Computed values

We ran r²SCAN+rVV10 on Ta(111) deposited on K3Sb(10-10) and found that its minimum distance across the interface d_min is 2.95 Å and its interfacial dipole is 2.25 eV.
When AlTi4N3(0001) deposited on Zn2SnO4(011) [spinel (111)], coincidence cell 2 is calculated with r²SCAN+rVV10, the minimum distance across the interface d_min is 2.03 Å and the interfacial dipole is -0.393 eV.
When Pt(111) deposited on CdSnP2(110) is calculated with r²SCAN+rVV10, the minimum distance across the interface d_min is 2.21 Å and the interfacial dipole is 1.24 eV.
When ZrB12(110) deposited on Ba3MgNb2O9(11-20) is calculated with r²SCAN+rVV10, the minimum distance across the interface d_min is 1.40 Å and the interfacial dipole is 2.32 eV.